Simulation summary

Crystal	Space group	System	experiment	Method	Remark	Result
chlorargyrite (AgCl)	-	(001) surface plane, 8.4 Å film	AgCl (Fm-3m): electron affinity 3 eV	HSE06@PBE	-	EA 4.12 eV
MgZn3Te4	Pmm2, no. 25	Cd incorporated on the Zn sublattice (Cd_Zn) (site 2 of 2), 1 in 12	-	DFT-PBE	doubtful: it includes the strain energy of another functional's geometry	energy of substitution 0.07 eV
ZrNbCN	R3m	-	-	DFT-PBEsol	-	calculated electronic band gap 0.00 eV
MoSSe	P63mc	sheet, 1 layer	-	optB88-vdW	-	harmonic average of the effective mass of holes over crystal directions 0.699 mₑ